Computed values

Within ωB97M-V/SMD//B3LYP-D4 with no outer waters, aqueous [Zn(C3H4N2)2(H2O)4]²⁺ (octahedral, singlet, ligand bound by 2 ring N, protonated at ring N ×2; ligand, in any protonation state: imidazole) is found to have a lowest Wiberg bond order from Zn to the ligand's ring N of 0.16, a highest Wiberg bond order from Zn to the ligand's ring N of 0.17 and a Wiberg index of the zinc–water bond of 0.09.